Simulation summary

Q: What does r²SCAN molecular dynamics give for the recoil ejection of SiF2(NH2)(NH3) from the surface of non-crystalline Si3N4 with NH2 and NH, rearranged, then with added HF at an areal density of 6.9 nm⁻² (kick along the outward normal to the group fragment of 1 Si, 2 F, 2 N and 5 H as a whole, which has 1 Si-N bond to the surface and whose Si lies 1.24 Å below the highest atom, 1.16 nm² cell at 0 K) (remark: not checked against measurements; a learned potential made the glass)?
A: The kinetic energy left in the outward centre-of-mass motion of SiF2(NH2)2 once free of the surface, estimated for a recoil of 8.419 eV is 0.24 eV.